DFT results

HSE predicts that Ca$_{6}$Pd$_{5}$RhF$_{24}$ [#2] has a largest atomic moment of 0.51 μB, a magnetisation of 0.00 T and a lead of parallel spins over the best other order of -113 meV per magnetic atom.
r²SCAN gives Al$_{2}$RuO$_{5}$ [#2] a density of 4.76 g/cm³, an energy above competing phases of 131 meV/atom and a cohesive energy of 5.84 eV/atom.
r²SCAN predicts that a Ca$_{2}$PN$_{3}$(101) slab [#64] has a surface energy of 1.07 J/m2.
r2SCAN+rVV10 gives LaIrCl [P-3m1] a lowest plasma frequency of any direction of 0.40 eV, a highest plasma frequency of any direction of 1.18 eV, a root-mean-square Fermi velocity of 1.95 10⁵ m/s, a resistivity times mean free path of 124.0 10⁻¹⁶ Ω m², a resistivity times mean free path, along the best axis of 86.1 10⁻¹⁶ Ω m² and a spin polarisation of the current, negative for the minority spin of 0.00 %.
r²SCAN predicts that a FeAl$_{2}$Si$_{2}$(001) slab [#12] has a surface energy of 0.85 J/m2.
r²SCAN predicts that SrZr$_{2}$VN$_{5}$ [#44] has a theoretical least direct gap of 0.18 eV.
r²SCAN gives Nb$_{2}$VN$_{3}$ [#164] a density of 7.56 g/cm³, a cohesive energy of 6.62 eV/atom and a states at Fermi level of 0.289 per eV per atom.
r2SCAN+rVV10 gives In2AsN [P21] a density of 6.19 g/cm³, an energy above competing phases of 60 meV/atom, a cohesive energy of 3.48 eV/atom and a states at Fermi level of 0.01 per eV per atom.
r2SCANh gives HfTaN$_{3}$ [#62] a density of 12.79 g/cm³ and an energy above competing phases of 96 meV/atom.
r2SCAN+rVV10 gives GaCl$_{2}$F [#2] a density of 3.05 g/cm³, an energy above competing phases of 18 meV/atom and a cohesive energy of 3.51 eV/atom.
r²SCAN gives the (0001) surface of ScNi3H [P63/mmc] (no spin) a surface energy of 1.74 J/m2.
r2SCANh predicts that Ba2SnTcO6 [P4/mmm] has a magnetic moment of 0.00 μB/atom.
r²SCAN gives HfTaFe$_{4}$ [#216] a formation energy of -0.16 eV/atom.
r2SCAN+DMFT at 600 K, paramagnetic gives MnNbN [#129] (double counting: following, bands: r2scan, kelvin: 600) a paramagnet's gap by DMFT of 0.0 eV, a lasting local moment by DMFT of 0.87 μB and an instantaneous local moment by DMFT of 2.07 μB.
r²SCAN gives WCu [Pbcm] a volume of 13.9 Å³/atom.
r²SCAN gives monocalcium aluminate-II a formation energy of -3.32 eV/atom. Measurements on it find a formation enthalpy of -2321.3 kJ/mol (298 K).
optB86b-vdW gives TiCd$_{2}$ [#191] a density of 7.89 g/cm³, an energy above competing phases of 119 meV/atom and a states at Fermi level of 1.08 per eV per atom.
r2SCAN+U gives YCrO3 [R3c] a largest altermagnetic splitting of 0.13 eV, a mean altermagnetic splitting of 0.022 eV and a lead of the best altermagnetic order over the best other of 8.9 meV per magnetic atom.
r²SCAN predicts that Fe3In5O12 [P-6m2] has a shear modulus of 66 GPa and a Young's modulus of 177 GPa.
HSE gives GaGeAs2 [Cm] a theoretical least direct gap of 1.33 eV.
r2SCAN+rVV10 predicts that an InGaGe$_{2}$Te(130) slab [#20] has a surface energy of 0.72 J/m2.
r2SCAN+U predicts that FeInHf$_{2}$O$_{6}$ [#2] has a volume of 13.7 Å³/atom.
r2SCAN+U predicts that SrFe$_{8}$Sc$_{4}$V$_{2}$O$_{24}$ [#164] has a density of 4.27 g/cm³ and an energy above competing phases of 49 meV/atom.
r2SCAN+U predicts that NiCr3O6 [P-1] has a largest atomic moment of 2.38 μB and a lead of parallel spins over the best other order of -21 meV per magnetic atom.